{"compound": "the reaction AlCl* + H* → Al* + HCl* on Mo(110)", "method": "harmonic transition-state theory on RPBE//rev-vdW-DF2", "remark": "a lower path, on which other bonds change too, may exist; a much lower path may exist", "log10 of the site-normalized forward rate constant in s⁻¹ at unit coverages, 200 °C": -21.7, "log10 of the site-normalized forward rate constant in s⁻¹ at unit coverages, 300 °C": -15.3, "log10 of the site-normalized forward rate constant in s⁻¹ at unit coverages, 400 °C": -10.8, "log10 of the reverse rate constant in s⁻¹ at 300 °C, per site at unit coverages": 4.4}
{"compound": "*NH3 → *NH2 + *H on CH2CHCHCH2*-precovered Ru(0001), 2.0 CH2CHCHCH2* nm⁻²", "system": "periodic surface cell of 1.02 square nanometres", "method": "harmonic transition-state theory on optB88-vdW//rev-vdW-DF2", "remark": "the same calculation in rev-vdW-DF2 missed its lab check on clean surfaces' barriers", "log₁₀ of the forward rate constant kf (s⁻¹) at 200 °C": 3.3, "log₁₀ of the forward rate constant kf (s⁻¹) at 300 °C": 5.0, "log₁₀ of the forward rate constant kf (s⁻¹) at 400 °C": 6.2, "log10 of the reverse rate constant in s⁻¹ at 300 °C, per site at unit coverages": 1.7}